Simulation summary

| Crystal | Space group | System | Theory | Remark | Result |
|---|---|---|---|---|---|
| tetragonal PdNiMn₂ | No. 129 | - | PET-OMat-S (machine-learned potential) | not the ground state | isotropic shear modulus μ (Hill approximation) 60.60 GPa; E_Hill 164.2 GPa; elastic stiffness coefficient c11 281.6 GPa; elastic stiffness coefficient c12 117.1 GPa; elastic stiffness coefficient c13 169.5 GPa; elastic stiffness coefficient c33 224.8 GPa |
| rhombohedral MoMn₂N | No. 160 | +2% (11-20) biaxial strain | CHGNet 0.3.0 (machine-learned potential) | - | E(ε) − E(0) 5.537 meV atom⁻¹; half-trace of the in-plane stress tensor (compression negative) 4.214 GPa |